First-principles data

Q: What does r2SCAN give for FeTaHf2 (P4/mmm)?
A: The enthalpy of formation is 0.02 eV atom⁻¹.

Task: estimate the r2SCAN result for Zn2Au8Ag3 (Cmmm).
Answer: enthalpy of formation -0.07 eV atom⁻¹

Task: estimate the r2SCAN+rVV10 result for C15H19NO2S (P-1).
Answer: enthalpy of formation -0.13 eV atom⁻¹

Task: estimate the r2SCAN+U result for CrCu2Tl3F9 (C2/m).
Answer: enthalpy of formation -2.16 eV atom⁻¹

Q: What does r2SCAN give for EuSeO3Br (Pnma)?
A: The enthalpy of formation is -1.82 eV atom⁻¹.

Task: estimate the r2SCAN result for Zn4PdLa2Ge3 (P-4m2).
Answer: enthalpy of formation -0.60 eV atom⁻¹

Task: estimate the r2SCAN+rVV10 result for CuNpCsPo3 (Cmcm).
Answer: enthalpy of formation -0.76 eV atom⁻¹

Task: estimate the r2SCAN result for Hf15SiO32 (P1).
Answer: enthalpy of formation -3.69 eV atom⁻¹